formula; space group; case; method; result
Cu3In2AlO6; C2/m; (100) surface, 21.1 Å film; revPBE+D3(BJ); calculated band gap 0.22 eV
C2SiV(11-20) surface; P3m1, trigonal; t_film = 4.7 Å; DFT (PBEsol); average DOS within approximately ±0.2 eV of the Fermi level 0.389 states/eV per atom